Computed values

With r2SCAN, we obtain for In1 N2 Sc1 (space group Cmmm, no. 65) (1 + 1 superlattice) an electron effective mass of 0.32 m_e.
Calculations on Ag1 Cd2 In2 Na1 S6 (space group Pc, no. 7) (2 + 2 superlattice) with r2SCAN yield an electron effective mass of 0.19 m_e.